With PBE, we obtain for monoclinic CGeSi9Sn (space group Cm) (remark: doubtful: it includes the strain energy of another functional's geometry) an enthalpy of mixing ΔH_mix from the Cm end members SnGe2Si9 and SnC2Si9 of 5.356 meV/atom.